{"compound": "ZrTiS2Se2", "space_group": "P3m1", "system": "-4.5% biaxial strain in the (0001) plane", "method": "MACE-MPA-0+D3(BJ) (machine-learned potential)", "volume [Å³/atom]": 20.2}